First-principles data

- the aqueous cleavage of the Ge-Ge bond of Ge(OH)-Ge at a corner of a ten-atom cage cut from germanium and capped with H, as on a (111) face (a cluster model of germanium) by HF2⁻, 3 further explicit waters, etchant at 1 mol/L, associative path: ωB97M-V/C-PCM//B3LYP-D4 (remark: this method missed its lab check; ωB97M-V's barriers for Ge and SiGe are far above those from measured etch rates) Gibbs energy barrier at 25 °C (largest rise from the reactants or any minimum reached first) 142.3 kJ/mol, log10 of the Eyring rate per bond in s⁻¹ (25 °C, 1 mol/L of etchant) -12.1
- the aqueous cleavage of the Si-Si bond of SiF3-Si(GeH3)3 (a cluster model of SiGe) by water, 3 further explicit waters, in pure water, associative path: r2SCAN-D4/SMD//B3LYP-D4 (remark: this method missed its lab check) Gibbs energy barrier at 25 °C (largest rise from the reactants or any minimum reached first) 69.7 kJ/mol, log10 of the Eyring rate per bond in s⁻¹ (25 °C, in pure water) 0.6
- aqueous Al-P scission with HBr as the etching species (AlCl2(H2O)-PH2 cluster for AlP), via initial addition of the incoming ligand to the metal, 1 M etchant as a preformed complex, 3 added explicit waters: LC-ωPBE-D3(BJ)/SMD//B3LYP-D4 (remark: this method missed its lab check; the metal has fewer neighbors than in many solids, so may react far more easily than its film; the metal may hold too few waters; ωB97M-V's barriers on metals are below measured ones) Gibbs energy barrier at 25 °C (largest rise from the reactants or any minimum reached first) 44.3 kJ/mol, log10 of the Eyring rate per bond in s⁻¹ (25 °C, 1 mol/L of preassociated etchant) 5.0
- the aqueous cleavage of the Ge-Si bond of GeH(SiH3)(OH)-SiH3 (a cluster model of SiGe) by HF2⁻ with NH4⁺, 3 further explicit waters, etchant at 1 mol/L, its parts already together, an alternative to the lowest path found, direct path with no adduct: PBE0-D3(BJ)/SMD//B3LYP-D4 (remark: this method missed its lab check; ωB97M-V's barriers for Ge and SiGe are far above those from measured etch rates) Gibbs energy barrier at 25 °C (largest rise from the reactants or any minimum reached first) 149.7 kJ/mol
- Si-C bond-breaking step in wet etching of low-k SiCOH (modeled by the Si(OSiH3)(OH)2-CH3 cluster) by H3PO4 in water, 3 additional explicit waters, 1 M etchant, alternative (not the lowest) path, dissociative mechanism: r2SCAN-D4/SMD//B3LYP-D4 (remark: this method missed its lab check; rough, as a constrained structure stands in for a saddle) Gibbs energy barrier at 25 °C (largest rise from the reactants or any minimum reached first) 159.7 kJ/mol
- wet-etch step in which aqueous HF2⁻ breaks the Si-O bond of the SiO2 cluster model SiF3-OSiH3, no further explicit waters, etchant at 1 mol/L, associative path: PBE0-D3(BJ)/SMD//B3LYP-D4 (remark: this method missed its lab check; with so few waters the barrier may be far off) Gibbs energy barrier at 25 °C (largest rise from the reactants or any minimum reached first) 62.0 kJ/mol, log10 of the Eyring rate per bond in s⁻¹ (25 °C, 1 mol/L of etchant) 1.9
- Si-H bond breaking of Si(GeH3)3-H, modeling SiGe, through acid hydrolysis with H3O⁺ in aqueous medium, explicit solvation by 3 extra waters, 1 molar etchant, direct channel, not via an adduct: r2SCAN-D4/SMD//B3LYP-D4 (remark: this method missed its lab check; probably too high, as the hydronium must stay beside the bond) Gibbs energy barrier at 25 °C (largest rise from the reactants or any minimum reached first) 130.5 kJ/mol, log10 of the Eyring rate per bond in s⁻¹ (25 °C, 1 mol/L of etchant) -10.1
- breaking of the Ga–O bond in the [Ga(OH)3-OSi(OH)3]⁻ cluster model of gallium silicate by aqueous HF2⁻, with 3 extra explicit water molecules and 1 M etchant, route where the new group first attaches to the metal: ωB97M-V/C-PCM//B3LYP-D4 (remark: this method missed its lab check; continuum solvation is poor at so high a charge; the metal has fewer neighbors than in many solids, so may react far more easily than its film; the metal may hold too few waters; ωB97M-V's barriers on metals are below measured ones; forms with a further bridge, which can be much lower, were left out) Gibbs energy barrier at 25 °C (largest rise from the reactants or any minimum reached first) 39.3 kJ/mol, log10 of the Eyring rate per bond in s⁻¹ (25 °C, 1 mol/L of etchant) 5.9
- GeH2(GeH3)-H + H2O2 + NH3 in water, oxidation at the Ge-H bond (cluster model of germanium), 3 more explicit waters, c(etchant) = 1 mol/L, etchant preassembled, oxidation in one step: LC-ωPBE-D3(BJ)/SMD//B3LYP-D4 (remark: this method missed its lab check; B3LYP-D4 and ωB97M-V disagree, so the saddle may be misplaced; ωB97M-V's barriers for Ge and SiGe are far above those from measured etch rates) Gibbs energy barrier at 25 °C (largest rise from the reactants or any minimum reached first) 181.0 kJ/mol, log10 of the Eyring rate per bond in s⁻¹ (25 °C, 1 mol/L of preassociated etchant) -18.9
- oxidative attack of Cl2 on the In–As bond of the In(OH)2(H2O)–AsH2 cluster model of InAs in water, 3 additional explicit water molecules, 1 M etchant, stepwise oxidation, alternative to the lowest pathway found: ωB97M-V/C-PCM//B3LYP-D4 (remark: this method missed its lab check; rough, as a constrained structure stands in for a saddle; the metal has fewer neighbors than in many solids, so may react far more easily than its film; the metal may hold too few waters; ωB97M-V's barriers on metals are below measured ones) Gibbs energy barrier at 25 °C (largest rise from the reactants or any minimum reached first) 17.7 kJ/mol
- the aqueous cleavage of the Sn-O bond of Sn(CH3)2(OH)-OSn(OH)2CH3 (a cluster model of a tin-oxo resist) by water, 3 further explicit waters, in pure water, hydrolysis: LC-ωPBE-D3(BJ)/SMD//B3LYP-D4 (remark: this method missed its lab check; rough, as its top isn't a saddle; the metal has fewer neighbors than in many solids, so may react far more easily than its film; the metal may hold too few waters; ωB97M-V's barriers on metals are below measured ones; forms with a further bridge, which can be much lower, were left out) Gibbs energy barrier at 25 °C (largest rise from the reactants or any minimum reached first) 21.9 kJ/mol, log10 of the Eyring rate per bond in s⁻¹ (25 °C, in pure water) 9.0
- the aqueous cleavage of the Si-N bond of Si(OSiH3)3-NHSiH3 (a cluster model of silicon oxynitride) by H3PO4 with H3O⁺, 3 further explicit waters, etchant at 1 mol/L, its parts already together, associative path: LC-ωPBE-D3(BJ)/SMD//B3LYP-D4 (remark: this method missed its lab check; ωB97M-V's Si-N barriers are far below those from measured etch rates) Gibbs energy barrier at 25 °C (largest rise from the reactants or any minimum reached first) 34.8 kJ/mol, log10 of the Eyring rate per bond in s⁻¹ (25 °C, 1 mol/L of preassociated etchant) 6.7
- the aqueous cleavage of the B-N bond of B(NH2)(OH)-NHB(NH2)2 (a cluster model of boron nitride) by H3PO4, 3 further explicit waters, etchant at 1 mol/L, associative path: PBE0-D3(BJ)/SMD//B3LYP-D4 (remark: this method missed its lab check; probably overstates the barrier, as another protonated group would leave first) Gibbs energy barrier at 25 °C (largest rise from the reactants or any minimum reached first) 46.1 kJ/mol, log10 of the Eyring rate per bond in s⁻¹ (25 °C, 1 mol/L of etchant) 4.7
- OH⁻ attack on SiH(SiH3)(OH)-H (a cluster representing silicon) with Si–H cleavage in water, with 3 extra explicit water molecules and 1 M etchant, via an associative route: r2SCAN-D4/SMD//B3LYP-D4 (remark: this method missed its lab check) Gibbs energy barrier at 25 °C (largest rise from the reactants or any minimum reached first) 53.6 kJ/mol, log10 of the Eyring rate per bond in s⁻¹ (25 °C, 1 mol/L of etchant) 3.4
- Si(GeH3)3-H + H2O2 + HCl in water, oxidation at the Si-H bond (cluster model of SiGe), 3 more explicit waters, c(etchant) = 1 mol/L, etchant preassembled, oxidation in one step: r2SCAN-D4/SMD//B3LYP-D4 (remark: this method missed its lab check) Gibbs energy barrier at 25 °C (largest rise from the reactants or any minimum reached first) 83.6 kJ/mol, log10 of the Eyring rate per bond in s⁻¹ (25 °C, 1 mol/L of preassociated etchant) -1.9
- aqueous cleavage of the Si-O bond of SiF-O at a bridgehead of the cage Si(OSiH2O)3SiH (a cluster model of SiO2) by F⁻, with 3 extra explicit water molecules and 1 M etchant, via an associative route: ωB97M-V/SMD//B3LYP-D4 (remark: this method missed its lab check) Gibbs energy barrier at 25 °C (largest rise from the reactants or any minimum reached first) 49.0 kJ/mol, log10 of the Eyring rate per bond in s⁻¹ (25 °C, 1 mol/L of etchant) 4.2, log10 of the second-order Eyring rate constant per bond in L mol⁻¹ s⁻¹ (25 °C, dilute limit) 4.2
- the aqueous oxidation of the Si-Si bond of SiF3-SiH3 (a cluster model of silicon) by H2O2 with HCl, 3 further explicit waters, etchant at 1 mol/L, its parts already together, multistep oxidation: PBE0-D3(BJ)/SMD//B3LYP-D4 (remark: this method missed its lab check) Gibbs energy barrier at 25 °C (largest rise from the reactants or any minimum reached first) 55.9 kJ/mol, log10 of the Eyring rate per bond in s⁻¹ (25 °C, 1 mol/L of preassociated etchant) 3.0
- the aqueous cleavage of the Si-N bond of Si(NH2)3-NH2 (a cluster model of silicon nitride) by F⁻, no further explicit waters, etchant at 1 mol/L, associative path: ωB97M-V/C-PCM//B3LYP-D4 (remark: this method missed its lab check; with so few waters the barrier may be far off; ωB97M-V's Si-N barriers are far below those from measured etch rates) Gibbs energy barrier at 25 °C (largest rise from the reactants or any minimum reached first) 99.2 kJ/mol, log10 of the Eyring rate per bond in s⁻¹ (25 °C, 1 mol/L of etchant) -4.6
- oxidative attack of H2O2 on the Ge–Se bond of the GeH2(OH)–SeGeH3 cluster model of GeSe in water, 3 additional explicit water molecules, 1 M etchant, stepwise oxidation, alternative to the lowest pathway found: ωB97M-V/C-PCM//B3LYP-D4 (remark: this method missed its lab check; probably too high, as this functional overestimates saddles with a long O-O bond) Gibbs energy barrier at 25 °C (largest rise from the reactants or any minimum reached first) 153.3 kJ/mol
- Si-O bond-breaking step in wet etching of low-k SiCOH (modeled by the Si(CH3)(OH)2-OSiH3 cluster) by HF in water, with 2 extra explicit water molecules and 1 M etchant, via an associative route: r2SCAN-D4/SMD//B3LYP-D4 (remark: this method missed its lab check) Gibbs energy barrier at 25 °C (largest rise from the reactants or any minimum reached first) 56.8 kJ/mol, log10 of the Eyring rate per bond in s⁻¹ (25 °C, 1 mol/L of etchant) 2.8
- the aqueous cleavage of the Si-Ge bond of SiH2F-GeH3 (a cluster model of SiGe) by OH⁻, 3 further explicit waters, etchant at 1 mol/L, associative path: DLPNO-CCSD(T)/CBS//B3LYP-D4 plus ωB97M-V/SMD solvation (remark: this method missed its lab check; rough, as its top isn't a saddle; ωB97M-V's barriers for Ge and SiGe are far above those from measured etch rates) Gibbs energy barrier at 25 °C (largest rise from the reactants or any minimum reached first) 32.4 kJ/mol, log10 of the Eyring rate per bond in s⁻¹ (25 °C, 1 mol/L of etchant) 7.1
- aqueous F⁻ attack on the Si-H bond of Si(SiH3)2(OH)-H, a cluster model of silicon, in the presence of NH4⁺, 1 M pre-complexed etchant, +3 explicit H2O, associative route: ωB97M-V/SMD//B3LYP-D4 (remark: this method missed its lab check) Gibbs energy barrier at 25 °C (largest rise from the reactants or any minimum reached first) 70.9 kJ/mol, log10 of the Eyring rate per bond in s⁻¹ (25 °C, 1 mol/L of preassociated etchant) 0.4
- the aqueous cleavage of the Si-O bond of SiH2(GeH3)-OH (a cluster model of SiGe) by HF with H3O⁺, 3 further explicit waters, etchant at 1 mol/L, its parts already together, associative path: PBE0-D3(BJ)/SMD//B3LYP-D4 (remark: this method missed its lab check) Gibbs energy barrier at 25 °C (largest rise from the reactants or any minimum reached first) 46.9 kJ/mol, log10 of the Eyring rate per bond in s⁻¹ (25 °C, 1 mol/L of preassociated etchant) 4.6
- reaction in water in which HO2⁻ retains its O–O bond while cleaving the Zr–O bond of a Zr(OH)3-OZr(OH)3 cluster used to model ZrO2, 1 M etchant, 3 extra explicit solvent waters, competing path to the lowest found, bond from metal to incoming group forms first: ωB97M-V/SMD//B3LYP-D4 (remark: this method missed its lab check; the metal has fewer neighbors than in many solids, so may react far more easily than its film; the metal may hold too few waters; ωB97M-V's barriers on metals are below measured ones; forms with a further bridge, which can be much lower, were left out) Gibbs energy barrier at 25 °C (largest rise from the reactants or any minimum reached first) 42.8 kJ/mol